Q: What does r²SCAN give for ordered ZrGa0.75Al0.25 (Pmm2)?
A: The mean interband ε2 from 800 to 2500 nm is 24.

Q: What does r²SCAN give for Y2Cu2Ge3 (Cmcm)?
A: The mean interband ε2 from 800 to 2500 nm is 24.

Task: estimate the r²SCAN result for LaYRu2Zn (Imm2).
Answer: mean interband ε2 from 800 to 2500 nm 36

Task: estimate the r²SCAN result for PdPt2Cu2 (Cmmm).
Answer: mean interband ε2 from 800 to 2500 nm 48

Task: estimate the r²SCAN result for Zr4GaGe7 (I-4m2).
Answer: mean interband ε2 from 800 to 2500 nm 35

Task: estimate the r²SCAN result for Ti3Ru4Ga (R-3m).
Answer: mean interband ε2 from 800 to 2500 nm 14

Q: What does r²SCAN give for V4Mo2Cr3 (P-3m1)?
A: The mean interband ε2 from 800 to 2500 nm is 44.

Task: estimate the r²SCAN result for La2Zn3InGa4 (P-4m2).
Answer: mean interband ε2 from 800 to 2500 nm 36

Q: What does r²SCAN give for Rh3In2S2 (R-3m)?
A: The mean interband ε2 from 800 to 2500 nm is 18.

Task: estimate the r²SCAN result for TaNiP (P2_1/m).
Answer: mean interband ε2 from 800 to 2500 nm 39

Q: What does r²SCAN give for Sc2InP (R-3m)?
A: The mean interband ε2 from 800 to 2500 nm is 15.

Task: estimate the r²SCAN result for Zr3CoAl3Sn2 (P-62m).
Answer: mean interband ε2 from 800 to 2500 nm 26

Q: What does r²SCAN give for ScRuIrSi2 (I-4m2)?
A: The mean interband ε2 from 800 to 2500 nm is 20.

Task: estimate the r²SCAN result for Sc2TaRu3 (P4/mmm).
Answer: mean interband ε2 from 800 to 2500 nm 21

Task: estimate the r²SCAN result for SrScIn2 (Pmma).
Answer: mean interband ε2 from 800 to 2500 nm 27

Task: estimate the r²SCAN result for Sc2Zr5Al (Amm2).
Answer: mean interband ε2 from 800 to 2500 nm 53

Task: estimate the r²SCAN result for Pd2CuAu2 (C2/m).
Answer: mean interband ε2 from 800 to 2500 nm 28

Task: estimate the r²SCAN result for YPtSn (P-62m).
Answer: mean interband ε2 from 800 to 2500 nm 17

Task: estimate the r2SCAN+rVV10 result for NiPdNbTe3 (P21/m).
Answer: mean interband ε2 from 800 to 2500 nm 15

Q: What does r²SCAN give for Cu3Ag5 (P4mm)?
A: The mean interband ε2 from 800 to 2500 nm is 9.7.

Task: estimate the r²SCAN result for Pt6InBi (P4/mmm).
Answer: mean interband ε2 from 800 to 2500 nm 28

Q: What does r2SCAN+rVV10 give for ZrTaSe4 (C2/m)?
A: The mean interband ε2 from 800 to 2500 nm is 5.7.

Q: What does r²SCAN give for ZrTa6C3S6 (C2/m)?
A: The mean interband ε2 from 800 to 2500 nm is 29.

Task: estimate the r2SCAN+rVV10 result for BaSrIrCu (R3m).
Answer: mean interband ε2 from 800 to 2500 nm 29